Simulation summary

We ran r2SCAN meta-GGA on TcZn3In8Sn4P16 (P-4m2) and found that its mass per unit volume is 4.69 g/cm^3, its decomposition energy ΔE_d (compound minus competing phases) is 80 meV atom⁻¹, its crystal binding energy relative to isolated atoms is 3.30 eV per atom and its DOS at E_F is 0.21 per eV per atom.

We ran r²SCAN+rVV10 on Hf20InC16Sb8 (P-3m1) and found that its mass per unit volume is 10.48 g/cm^3, its crystal binding energy relative to isolated atoms is 7.18 eV per atom and its DOS at E_F is 0.157 per eV per atom.

We ran r2SCAN meta-GGA on Li47MoO24 (Pm) and found that its mass per unit volume is 2.33 g/cm^3 and its crystal binding energy relative to isolated atoms is 3.85 eV per atom.

We ran r2SCAN meta-GGA on InTaO3 (Fd-3m) and found that its mass per unit volume is 7.71 g/cm^3, its decomposition energy ΔE_d (compound minus competing phases) is 58 meV atom⁻¹, its crystal binding energy relative to isolated atoms is 6.21 eV per atom and its DOS at E_F is 0.05 per eV per atom.

We ran r²SCAN+rVV10 on CuTe (P3m1) and found that its mass per unit volume is 6.81 g/cm^3, its decomposition energy ΔE_d (compound minus competing phases) is 51 meV atom⁻¹, its crystal binding energy relative to isolated atoms is 3.34 eV per atom and its DOS at E_F is 0.68 per eV per atom. Measurements on CuTe (Pmmn) find a cohesive energy of 578 kJ/mol (heats of formation). Measurements on CuTe (orthorhombic, Pmmn) find a density of 7.09 g/cm³ (298 K).

When Ba16Hf8S35 (P1) is calculated with r²SCAN+rVV10, the mass per unit volume is 4.95 g/cm^3, the decomposition energy ΔE_d (compound minus competing phases) is 24 meV atom⁻¹ and the crystal binding energy relative to isolated atoms is 5.46 eV per atom.

We ran DFT (PBEsol) on Mg11Hf11TiAgB48 (P6/mmm) and found that its mass per unit volume is 6.92 g/cm^3, its decomposition energy ΔE_d (compound minus competing phases) is 69 meV atom⁻¹ and its DOS at E_F is 0.12 per eV per atom.

We ran r2SCAN meta-GGA on ZrGa2 (P63/mmc) and found that its mass per unit volume is 7.51 g/cm^3, its decomposition energy ΔE_d (compound minus competing phases) is 85 meV atom⁻¹, its crystal binding energy relative to isolated atoms is 4.35 eV per atom and its DOS at E_F is 0.21 per eV per atom.